Ta₂Mo (P4/nmm, #129) by GAM => volume 17.4 Å³/atom
ordered Ga₀.₈Al₀.₂P (Imm2, #44) by r2SCAN-L (remark: doubtful) => mean electron mass 0.36 m_e